At the r2SCAN+rVV10 level, polar orthorhombic (Pca21) ZrO₂ with N on 3.12% of the anion sites and F on 3.12% of the anion sites (stress-free, Zr32O60N2F2 cell, uniform polarization reversal through the tetragonal structure) shows an average relative displacement of anions and cations on polarization reversal of 0.563 angstrom and a path-averaged effective charge of an anion of -1.90 e.
At the r2SCAN+rVV10 level, Pca2₁ HfO₂ with 12.5% Ce on the cation sites ((111) film at +2% biaxial strain, one quasi-random Hf28Ce4O64 cell, uniform polarization reversal with the polar and spacer layers swapping roles) shows an average relative displacement of anions and cations on polarization reversal of 0.500 angstrom and a path-averaged effective charge of an anion of -1.92 e.